| Compound | Symmetry | Method | Remark | Result |
|---|---|---|---|---|
| Nb$_2$Zn | No. 140 | AM05 | - | electronic DOS in a window of about ±0.2 eV centered on the Fermi energy 0.798 states/eV per atom |
| MgHe$_2$TiF$_6$ | No. 225 | DFT-r2SCAN | - | E$_{form}$ -3.00 eV atom⁻¹ |
| IrGe$_2$ | No. 225 | MS0 | doubtful | mean magnitude of the group velocity on the Fermi surface 7.427 10⁵ m/s |
| WMoTiC$_3$ | No. 174 | r2SCAN+rVV10 | - | mean atomic volume 10.4 Å^3/atom |